First-principles data

When Al adatom on free-standing monolayer InSe is calculated with r2SCAN+rVV10 + spin-orbit coupling (remark: such values missed their lab check), the transition level above valence band (+2/+1) is -0.32 eV, the transition level below conduction band (+2/+1) is 2.37 eV and the transition level relative to the vacuum level (+2/+1) is -6.56 eV.
When Co at the Ti position in tetragonal barium titanate is calculated with DD-RSH-CAM (remark: the perfect host is probably unstable at 0 K; less sure for a partly filled d or f shell; this method missed its lab check), the transition level above valence band (+1/-1) is 1.06 eV, the transition level below conduction band (+1/-1) is 3.28 eV, the transition level above valence band (-1/-2) is 1.56 eV, the transition level below conduction band (-1/-2) is 2.78 eV, the transition level above valence band (-2/-3) is 3.63 eV and the transition level below conduction band (-2/-3) is 0.72 eV.
When Au on Ga's site in wurtzite GaN [P63mc] (in its lowest form at each charge) is calculated with r²SCAN (remark: not checked against measurements), the transition level above valence band (0/-1) is 1.19 eV, the pressure coefficient of the transition level's height above the valence band (0/-1) is 5 meV/GPa and the pressure coefficient of the transition level's depth below the conduction band (0/-1) is 31 meV/GPa.
We ran r2SCAN with HSE06 band edges on Fe at an interstitial site in alpha-silicon nitride (remark: a lower state may be missing; less sure for a partly filled d or f shell; the host's gap may be too narrow) and found that its transition level above valence band (-2/-3) is 5.27 eV and its transition level below conduction band (-2/-3) is 0.86 eV.
We ran HSE06 on interstitial Ag in zinc-blende GeSi [F-43m] (remark: a lower state may be missing; a less sure level; may be too deep; less sure for a partly filled d or f shell; this method missed its lab check) and found that its transition level above valence band (+1/0) is 1.06 eV and its transition level below conduction band (+1/0) is 0.03 eV.
When Pb at the Hf position in monoclinic hafnium oxide [P2₁/c, No. 14] (total magnetic moment 0 μB for q = 0 and 1 μB for q = -1) is calculated with DD-r2SCAN (remark: one charge is never the lowest (negative U)), the transition level above valence band (0/-1) is 3.81 eV and the transition level below conduction band (0/-1) is 2.77 eV.
When Au at the Ga position in alpha-gallium oxide [R3̄c, No. 167] is calculated with DD-RSH-CAM (remark: spin-orbit coupling matters here, and is left out; less sure for a partly filled d or f shell; the host's gap may be too wide), the transition level above valence band (+2/+1) is 2.50 eV, the transition level below conduction band (+2/+1) is 3.40 eV, the transition level above valence band (+1/0) is 2.87 eV, the transition level below conduction band (+1/0) is 3.04 eV, the transition level above valence band (0/-1) is 3.91 eV and the transition level below conduction band (0/-1) is 1.99 eV.
When Gd at the Si position in sinoite (disilicon dinitride oxide) is calculated with HSE06 (remark: the host's gap may be too narrow; not checked against measurements; 4f levels left out), the transition level above valence band (+3/0) is 0.73 eV, the transition level below conduction band (+3/0) is 5.87 eV, the transition level above valence band (0/-1) is 1.07 eV and the transition level below conduction band (0/-1) is 5.52 eV.
We ran r2SCAN+rVV10 on Ag on Pt's site in free-standing monolayer 1T-PtS2 (remark: such values missed their lab check) and found that its transition level above valence band (-1/-2) is 2.67 eV, its transition level below conduction band (-1/-2) is -0.61 eV and its transition level relative to the vacuum level (-1/-2) is -4.01 eV.
We ran DD-RSH-CAM on Zn at an interstitial site in alpha-germanium (remark: an unsure finite-size correction; a lower state may be missing; spin-orbit coupling matters here, and is left out; this method missed its lab check) and found that its transition level above valence band (+1/0) is 0.43 eV and its transition level below conduction band (+1/0) is 0.28 eV.
We ran dielectric-dependent range-separated hybrid r2SCAN on Bi_Mo in free-standing monolayer 2H-MoS₂ (remark: such values missed their lab check) and found that its transition level above valence band (+1/0) is 0.56 eV, its transition level below conduction band (+1/0) is 2.20 eV, its transition level relative to the vacuum level (+1/0) is -6.10 eV, its transition level above valence band (0/-1) is 1.44 eV, its transition level below conduction band (0/-1) is 1.32 eV and its transition level relative to the vacuum level (0/-1) is -5.22 eV.
We ran dielectric-dependent range-separated hybrid r2SCAN on Ta on W's site beside O on Se's site in free-standing monolayer 2H-WSe2 (remark: depends on the cell's size; such values missed their lab check) and found that its transition level above valence band (+1/0) is 0.00 eV, its transition level below conduction band (+1/0) is 2.58 eV and its transition level relative to the vacuum level (+1/0) is -5.77 eV.